Computed values

At the r²SCAN+rVV10 level, the Sn(100)–LaAlO3(10−14) interface (remark: this method failed a lab check: a work of adhesion's change between two substrates) shows an interface separation energy of 0.78 J m-2, a W_adh (upper limit 2 × metal surface energy) of 0.78 J m-2 and a contact angle of 72 °.
According to r²SCAN+rVV10, Cmc21 Si2N2O(110) on Pbcn CaNb2O6(010) has a work of separation per unit area of 2.24 J m-2, a minimum interfacial distance of 1.64 angstrom and an interface dipole Δ of 1.00 eV.
According to r²SCAN+rVV10, a ScSe(100)/Fe(100) junction has a work of separation per unit area of 1.98 J m-2, a minimum interfacial distance of 2.64 angstrom and a work function of the film minus that of the substrate of -0.93 eV.
According to r²SCAN+rVV10, a Cu2ZnSiS4(010)/PdSe(100) junction has a work of separation per unit area of 1.01 J m-2, a minimum interfacial distance of 2.35 angstrom and an interface dipole Δ of -0.62 eV.